Computed values

1. bare Mo(110), surface Mo atom (bonded to H and 10 Mo; level with the adsorbate-free surface's top heavy atom; one of 3 alike) beside the adsorbed product of the step OMe* → H2C=O* + H* (earlier: OMe is adsorbed alone), coverage 0.89 per nm²: r2SCAN+rVV10 (remark: the product may have lower forms) internuclear distance of the molybdenum-hydrogen bond 2.03 Å, shortest Mo-Mo bond distance 2.66 Å, maximum Mo–Mo bond length 3.14 Å